Calculated properties

As$_{4}$AuLa$_{2}$Pd$_{3}$ [P$\bar{4}$m2, No. 115] by r2SCAN => quadrupole coupling size (Au) 14.4 MHz, highest NQR line (Au) 7.20 MHz
AuCsI$_{4}$O$_{12}$ [C2, No. 5] by r2SCAN => quadrupole coupling size (Au) 171 MHz, highest NQR line (Au) 86.3 MHz
AuHf$_{3}$Mn$_{2}$ [P4/mmm, No. 123] by r2SCAN => quadrupole coupling size (Au) 238 MHz, highest NQR line (Au) 119 MHz
Au$_{2}$Mg$_{4}$Ni [R$\bar{3}$m, No. 166] by r2SCAN => quadrupole coupling size (Au) 35.5 MHz, highest NQR line (Au) 17.8 MHz
Ni2Ir [Immm] by r2SCAN => quadrupole coupling size (Ir) 136 MHz, highest NQR line (Ir) 68.6 MHz
AuPdSr$_{6}$ [R$\bar{3}$, No. 148] by r2SCAN => quadrupole coupling size (Pd) 23.5 MHz, highest NQR line (Pd) 7.06 MHz, field gradient Vzz (Au) 3.36 ×10²¹ V/m², field gradient's asymmetry (Au) 0.00, quadrupole coupling size (Au) 44.4 MHz, highest NQR line (Au) 22.2 MHz
AuCl$_{6}$PdRb [Cm, No. 8] by r2SCAN+rVV10 => quadrupole coupling size (Au) 64.0 MHz, highest NQR line (Au) 34.5 MHz
AgSnIrS3 [Cmcm] by r2SCAN => quadrupole coupling size (Ir) 256 MHz, highest NQR line (Ir) 146 MHz
AuScSe$_{3}$Sr [Pnma, No. 62] by r2SCAN => quadrupole coupling size (Au) 202 MHz, highest NQR line (Au) 101 MHz
HfIr$_{2}$Pd [P4/mmm, No. 123] by r2SCAN => quadrupole coupling size (Ir) 162 MHz, highest NQR line (Ir) 82.8 MHz
Ca12AuZn6 [Im-3] by r2SCAN => quadrupole coupling size (Zn) 10.4 MHz, highest NQR line (Zn) 2.76 MHz
CsAuSeS2 [C2/c] by r2SCAN+rVV10 => quadrupole coupling size (Au) 727 MHz, highest NQR line (Au) 364 MHz
AuS$_{3}$ScSr [Pnma, No. 62] by r2SCAN => quadrupole coupling size (Au) 308 MHz, highest NQR line (Au) 154 MHz
ordered K$_{0.5}$Na$_{1.5}$AuSb [Pm, No. 6] by r2SCAN+rVV10 => quadrupole coupling size (Au) 560 MHz, highest NQR line (Au) 291 MHz
ZrOsP [Pnma] by r2SCAN => quadrupole coupling size (Os) 155 MHz, highest NQR line (Os) 78.1 MHz, field gradient's asymmetry (P) 0.11
AuBaGa$_{2}$Pd [P4/nmm, No. 129] by r2SCAN => quadrupole coupling size (Au) 55.4 MHz, highest NQR line (Au) 27.7 MHz